Calculated properties

Calculations on W substituting for Mo in LiMoC2 (R-3m) (1 in 7) with PBEsol yield an average DOS within approximately ±0.4 eV of the Fermi level of 0.369 states/eV per atom.
With PBE, we obtain for Cl substituting for Te in Pt2SSe2Te (P3m1) (25% Cl) an average DOS within approximately ±0.4 eV of the Fermi level of 0.302 states/eV per atom.
Calculations on N substituting for C (site 3 of 3) in WTi4C5 (R-3m) (6.67% N) with LDA yield an average DOS within approximately ±0.4 eV of the Fermi level of 0.202 states/eV per atom.
With PBEsol, we obtain for a Pt_{Ni} center in L10 NiFe (No. 123) (6.25% Pt-doped, under +0.75% (001) epitaxial strain) an average DOS within approximately ±0.4 eV of the Fermi level of 0.798 states/eV per atom, a DOS spin polarization near EF of -34.60 %, a total spin moment ms of the cell of 51.36 μ_B and a maximum local spin moment of 2.594 μ_B.
Calculations on Ti2TaMoSi4 (No. 25) with r2SCAN yield an average DOS within approximately ±0.4 eV of the Fermi level of 0.443 states/eV per atom.
Calculations on MoN (No. 38) (with -3% equibiaxial strain applied parallel to (10-10)) with PBE yield an average DOS within approximately ±0.4 eV of the Fermi level of 0.515 states/eV per atom.
Calculations on HfZrN2 (No. 187) with WC yield an average DOS within approximately ±0.4 eV of the Fermi level of 0.274 states/eV per atom.
With PBE+D3(BJ), we obtain for Sb substituting for S in TaMoS2Se2 (P-6m2) (under -3% of biaxial strain in the (0001) plane (on the ordered crystal's own axes), 1 in 8) (remark: doubtful) an average DOS within approximately ±0.4 eV of the Fermi level of 0.545 states/eV per atom.
With PBEsol, we obtain for a S_{Te} center in NiAs-type ScTe (25% S-doped, under +1% (0001) epitaxial strain) an average DOS within approximately ±0.4 eV of the Fermi level of 0.721 states/eV per atom.
Calculations on a P_{S} center (site 3 of 4) in Ta3NbS8 (No. 12) (with 12.5% phosphorus) with rev-vdW-DF2 yield an average DOS within approximately ±0.4 eV of the Fermi level of 0.441 states/eV per atom.
With RPBE, we obtain for CoAuSe4 (No. 14) an average DOS within approximately ±0.4 eV of the Fermi level of 0.531 states/eV per atom.
Calculations on an Al_{Cd} center (next to 6 S) in Cd4S3Te (No. 166) (on 1 of 16 sublattice sites) with r2SCAN yield an average DOS within approximately ±0.4 eV of the Fermi level of 0.095 states/eV per atom.